| Formula | Case | Theory | Remark | Conduction band minimum below the vacuum level [eV] |
|---|---|---|---|---|
| InGaSSe | two-dimensional crystal, +2% uniaxial strain along the shortest lattice vector | PBE | doubtful | 4.69 |
| Sb2Te3 | two-dimensional crystal | PBEsol | - | 4.14 |
| Bi2Te2Se | two-dimensional crystal, using the Bi2Te2S cell parameters | PBE+D3 | doubtful | 4.28 |
| GeSb2Se4 | two-dimensional crystal, uniaxial strain of -1% in the sheet plane, transverse to the shortest primitive vector | r2SCAN | doubtful | 4.61 |
| ordered Ge0.5Sn0.5Cl2 | two-dimensional crystal | HSE03 | - | 4.26 |
| ordered MoSe0.5S1.5 | two-dimensional crystal, +0.8% uniaxial strain along the shortest lattice vector | PBEsol | - | 4.10 |
| HfSn2S4Se2 | two-dimensional crystal, +1.2% in-plane biaxial strain | PBE | doubtful | 5.75 |
| Bi2ScIn3Sb2Te12 | two-dimensional crystal, +1.5% in-plane biaxial strain | PBE | doubtful | 5.05 |
| Ge5SnO6 | two-dimensional crystal | HSE06@PBE | doubtful | 2.40 |
| ZrSe2 | sheet, +1.5% uniaxial strain in its plane, at right angles to a shortest lattice vector | PBE | - | 5.13 |
| PbFI | two-dimensional crystal, -0.75% in-plane biaxial strain | vdW-DF-cx | - | 4.20 |
| WS2 | sheet | HSEsol | - | 3.90 |
| SnSiS2Se2 | sheet | HSE06 | doubtful | 5.63 |
| SnGeF8 | sheet | HSEsol | - | 6.25 |
| GeBi2Se2Te2 | two-dimensional crystal | r2SCAN+rVV10 | doubtful | 5.69 |
| ordered In0.5Ga0.5Se | two-dimensional crystal, +2.25% in-plane biaxial strain | LAK | doubtful | 4.69 |
| Hf2ZrS6 | two-dimensional crystal | PBE | - | 5.20 |
| MoS2 | two-dimensional crystal | PBE | - | 4.22 |
| SnPtSe4 | sheet, on the lattice of SnPtS4 | PBE | - | 4.68 |
| PtSe2 | sheet | PBE | - | 4.27 |
| Tl4O3 | two-dimensional crystal, +1% in-plane biaxial strain | PBEsol | - | 3.65 |
| InS | two-dimensional crystal, using the InSe cell parameters | r2SCAN+D4 | - | 4.80 |
| BiSbTe3 | two-dimensional crystal | HSE06@PBE | - | 4.21 |
| WMoSe3S | two-dimensional crystal | PBE | doubtful | 3.90 |